Calculated properties

H2 adsorbed on Mo(110) precovered with 2.9 (CH3)3CN per nm², 1.75 nm² cell
functional: RPBE//rev-vdW-DF2
remark: the same calculation in rev-vdW-DF2 missed its lab check on clean surfaces; an adsorbed state may be short-lived; it may split as it lands
E_ad (negative = bound): -0.07 eV

4H-carborundum, K incorporated on the Si sublattice, Wyckoff 2a site, 4-fold coordinated by C, mean neighbour distance 1.88 Å
functional: HSE06
remark: the host's gap may be too narrow
triple acceptor level (−2/−3) above E_v: 2.44 eV
triple acceptor level (−2/−3) below E_c: 0.70 eV

amorphous InGaZnO4 (a-InGaZnO4), O atom (of a hydroxyl; neighbours In at 2.14 Å (which has 6 O), Zn at 2.21 Å (6 O); H at 0.981 Å; 0.98 Å from the defect) at interstitial H (charge +1; as a hydroxyl; nearest metals Zn at 2.5 Å, Zn at 2.5 Å, In at 2.6 Å, In at 2.8 Å and In at 3.1 Å), broadening = 1 eV, energy calibrated to expt. ZnO peak
functional: LAK with a full core hole on r2SCAN geometries
remark: such values missed their lab check; a learned potential made the glass; includes a lasting rearrangement of the glass
rising-edge energy at 0.25 Mb in the O K-edge absorption spectrum: 532.44 eV
normalized first moment of the O K-edge XAS spectrum over 528–548 eV: 538.99 eV
O K-edge NEXAFS peak position (1st of 2): 535.8 eV
photon energy of O K-edge absorption peak 2 of 2: 538.4 eV

gaseous AuMe(PF3)⁻, doublet, anion of: methyl(trifluorophosphine)gold
functional: ωB97X-D3(BJ)
Au Hirshfeld charge: 0.03 e
Hirshfeld partial charge on the methyl (Me) ligand: -0.38 e
net Hirshfeld charge of the PF3 fragment: -0.65 e
Hirshfeld atomic spin population of gold: 0.07
Hirshfeld spin population of the methyl group: 0.03
Hirshfeld spin population on the trifluorophosphine ligand: 0.90